β-Si3N4(0001) with 6.0 Si-H and 6.0 NH per nm² and adsorbed HBr, coverage 0.67 per nm², reacted: split into Br (unbound) and H (on N), 1 Br-H bond opened by r²SCAN+rVV10 (remark: not checked against measurements; other products may be lower) -> energy of reactive adsorption from the gas phase, negative for exothermic adsorption -0.66 eV